Simulation summary

Hg₄Se₃S (Cm, monoclinic)
functional: HSE06+D3(BJ)
remark: doubtful: the cells may differ in a second way, such as a distortion that only some of them made, so their differences needn't come from the stated change
R(589 nm): 25.77 %

In₂Ga₂Al₃Sb₇ (R3m, rhombohedral)
functional: PBEsol
R(589 nm): 42.67 %
real part of the complex refractive index at 589 nm: 4.122
absorption index k at 589 nm: 1.589
real part of the complex refractive index at 193 nm: 0.709
absorption index k at 193 nm: 2.107